formula; space group; case; method; result; measured
ordered Mg₀.₂Cd₀.₄Hg₀.₄Se; I-4m2, No. 119; (001) in-plane biaxial strain of +1.6%; hybrid DFT (HSE06); average volume per atom 28.9 A^3/atom; -
Ba₂BiSbO₆; R-3, No. 148; -; QSGW; "computed Eg^dir 4.970 eV; median energy of optical transitions 9.799 eV"; -
kyanite (Al₂SiO₅); P-1, No. 2; under uniaxial strain of +3% in the [010] direction, other dimensions fixed; hybrid DFT (HSE06); computed Eg 7.42 eV; unstrained Al2SiO5 (kyanite, P-1): band gap 9.4 eV (300 K, normal-incidence specular reflectance)
WV2C; Cmcm; +1% uniaxial strain along [100]; DFT (r2SCAN); "average DOS within approximately ±0.2 eV of the Fermi level 0.450 states/eV per atom; strain energy per atom 1.163 meV atom⁻¹; uniaxial stress (tension positive) 3.495 GPa"; -
HfMn₂Cu₃; P4/mmm, No. 123; lattice parameters set to HfMn₂Zn₃ values; PBEsol+DMFT; "largest long-lived d-shell local moment in the paramagnetic state 3.620 μB; largest instantaneous d-shell magnetic moment 3.741 μB"; -
ordered Sb₂S₁.₅Se₁.₅; -; sheet, biaxial strain ε∥ = +4%; DFT (r2SCAN); electron band mass 0.19 m₀; -
MgNa₂SnS₄; P-42m, No. 111; lattice parameters set to MgAg₂SnS₄ values; DFT (r2SCAN); computed Eg 2.29 eV; -
O; C2/m, No. 12; -; PBEsol+D3(BJ); computed Eg^dir 1.268 eV; -
Ti₃Mo₂Al; P4/mmm, No. 123; at a pressure of 4 GPa; r²SCAN+SOC; average volume per atom 15.6 A^3/atom; -
Au₄Ag₂Cd₃; C2/m, No. 12; (010) in-plane biaxial strain of -1.6%; HLE17; average DOS within approximately ±0.2 eV of the Fermi level 0.287 states/eV per atom; -
ZrCrSb; Pnma, No. 62; under uniaxial strain of +1.6% in the [010] direction, other dimensions fixed; DFT (PBEsol); "largest local magnetic moment (spin contribution) 2.568 μB; strain energy per atom 2.705 meV atom⁻¹; uniaxial stress (tension positive) 2.872 GPa"; -
ordered Sr₀.₅Ca₀.₅O; P-3m1, No. 164; -; DFT (PBEsol); average volume per atom 15.0 A^3/atom; -
Sr₂Pt₃AuPb₄; P-4m2, No. 115; -; DFT (r2SCAN); average DOS within approximately ±0.2 eV of the Fermi level 0.465 states/eV per atom; -
BaAg4Sn; F-43m; -; DFT (PBEsol); "volumetric mass density 8.789 g/cm^3; average nearest-neighbor distance 2.998 Å; lattice parameter a 8.039 Å; mean Ba-site bond distance (CN = 16) 3.371 Å"; -
Mg₂ZrTaN₄; P2/m, No. 10; -; MGGAC; average DOS within approximately ±0.4 eV of the Fermi level 0.202 states/eV per atom; -
NbPd₄Au₃; I4/mmm, No. 139; -; DFT (PBEsol); average DOS within approximately ±0.4 eV of the Fermi level 0.569 states/eV per atom; -